| compound | symmetry | system | method | remark | result |
|---|---|---|---|---|---|
| amorphous Ga2O3 | - | reaction Ga-O + NH3 → Ga-NH2 + H-O of one molecule with one Ga-O bond, at one 1.84 Å bond picked as typical, with the attacked Ga bonded to 4 O, and the leaving O to 3 Ga at angles of 114° and 114° to the bond | transition-state theory on r²SCAN+rVV10 | not checked against measurements; a learned potential made the glass; other bonds change too; may be several orders of magnitude too high; the search is unsure in glasses with a metal; the attacked bond doesn't fully break; includes a lasting rearrangement of the glass; no tunnelling or back reaction | decadic logarithm of the rate in s⁻¹, normalised per bond, with the dissolved molecules in equilibrium with 1 bar of gas at 25 °C -37.1 |
| near-interface V_Si in a SiO2/Si0.75Ge0.25(110) stack (Si0.75Ge0.25 strained to Si) | - | d_int = 2.9 Å in Si0.75Ge0.25 (interface #1), 1NN shell: 2 Ge, 2 Si | hybrid DFT (HSE06) | one site in one model; one charge is only metastable; includes a wider rearrangement of the stack; its rebonding leaves an atom further out short of a bond; not converged with the cell's size; this method missed its lab check | defect transition level above the valence band of Si0.75Ge0.25 for charge +1 → 0, without lattice relaxation after the transition 0.20 eV; energy gained by relaxing the defect in charge state 0 from the geometry of charge state +1 0.41 eV; ΔQ between the relaxed geometries of charge states +1 and 0 4.0 amu^½ Å |
| heavily tellurium-doped AlSb (F-43m, 1.1×10²¹ dopant atoms/cm³ on 6.25% of the antimony sites) | - | periodic neutral dopants, pristine r2SCAN+rVV10 cell | DFT (r2SCAN) | not checked against measurements | shift of the Fermi level relative to the conduction band edge due to spin-orbit coupling (rigid-band undoped host, same electron count) -0.001 eV |
| amorphous Ga2O3 with one added Mo atom | - | for q = +4, averaged over cells with only the lowest-energy site of each counted | DFT (r2SCAN) | a learned potential made the glass; charge or spin leaves the guest in some cells | total spin moment of the cell 1 μ_B |
| (101) surface of α-cristobalite SiO2 with 4.9 Q³ silanols per nm² | - | reaction O-AlCl2* + H2O2 → O-AlCl(OOH)* + HCl (co-reactant's ligand exchange; following O-H* + AlCl3 → O-AlCl2* + HCl; the grafted Al is bonded to one O and one OH of the surface), lateral cell size 1.63 nm² | transition-state theory on r²SCAN+rVV10 | this method missed its lab check on barriers; a higher saddle may lie on the way | log10 of the rate constant (s⁻¹) for reaction from the adsorbed state at 400 °C 3.3 |
| bixbyite In2O3 | Ia-3 | Hf on In's site next to interstitial O, charge 0, spin 1/2, on the In site with 6 O at a mean 2.19 Å, about C1 symmetry, nucleus: In with 6 O at 2.12 to 2.27 Å, 2.58 Å from the atom with the most spin | hybrid DFT (HSE06) | this charge is never the stable one; the isotropic part lacks core polarization | smallest-magnitude principal value of the ¹¹⁵In hyperfine tensor -78.0 MHz; intermediate-magnitude principal value of the ¹¹⁵In hyperfine tensor -86.0 MHz; ¹¹⁵In HFC tensor principal value of greatest magnitude -86.6 MHz |
| NbC | Fm-3m, #225 | interstitial platinum (Pt(i)) | PBEsol on r²SCAN geometries | not checked against measurements; the ideal crystal is unstable in this method; it pushes an atom of C off its site | solution energy of Pt relative to bulk Pt 7.18 eV |
| rhombohedral BaTiO3 | - | substitutional erbium on the barium site (Er(Ba)) | hybrid DFT (HSE06) | the host's gap is unsure; this method missed its lab check; 4f levels left out | (0/1+) donor level above the valence band 3.58 eV; (0/1+) donor level below the conduction band 0.58 eV |
| zinc-blende GaSb | F-43m | F migration by the interstitial mechanism, path: the lowest for long-range travel, charge -1 | DFT (PBEsol) | not checked against measurements | minimum eigenvalue of ΔPij = Pij(saddle) − ⟨Pij(ground state)⟩, averaged over orientations, P being the elastic dipole tensor (positive for expansion) -3.2 eV; middle eigenvalue of ΔP = P_saddle − ⟨P_ground state⟩, with ⟨ ⟩ the average over orientations (positive for lattice expansion) 2.5 eV; largest eigenvalue of ΔPij = Pij(saddle) − ⟨Pij(ground state)⟩ averaged over orientations (positive for lattice expansion) 2.5 eV |
| gas-phase reaction Hf(CH3O)(MeCp)2(CH3) + Si(O)(OSiH3)2 → Hf(OSi(CH3)(OSiH3)2)(CH3O)(MeCp)2 | - | second reactant: a molecular model of a silanone, which is an Si=O; surface modeled: silica | PBE0-D3(BJ)//ωB97X-D3(BJ) | not checked against measurements | enthalpy change of the reaction at 298 K -394.6 kJ mol⁻¹ |
| AlH(CH3)2 adsorbed on Al-terminated γ-TiAl(110) precovered with 7.3 I per nm² | - | lateral cell area: 1.37 nm² | rev-vdW-DF2 | this method missed its lab check on clean surfaces; the surface itself rearranges; the layer rearranges into a lower form than its reference; an adsorbed state may be short-lived; the layer has a lower arrangement that the search missed; the search may have missed a lower arrangement of the layer; may include a further rebuilding of the surface | surface binding energy of the adsorbate, Eb (negative if bound) -1.07 eV |
| amorphous InGaZnO_x (In/Ga/Zn molar ratio 1/1/2) | - | Ga atom (with a share of the trapped electrons; neighbours O at 1.87, 1.89 and 1.94 Å; nearest metal Zn at 2.34 Å; 2.52 Å from the defect) at interstitial H (charge -1; as a hydroxyl; nearest metals Ga at 2.3 Å, Zn at 2.5 Å, Ga at 2.5 Å, Ga at 2.8 Å and Zn at 3.0 Å) | DFT (r2SCAN) | not checked against measurements; a learned potential made the glass; metals trap two of the electrons, and in HSE06 such forms are almost never as stable as charge +1; includes a lasting rearrangement of the glass; without the cell's charged background, about 0.2 eV higher per unit of positive charge; with the core hole its sign may differ | initial-state ΔBE(Ga 1s) vs. the Ga mean in the defect-free film -0.23 eV; initial-state Ga 1s core-level binding energy shift relative to the same atom in the defect-free structure -0.26 eV |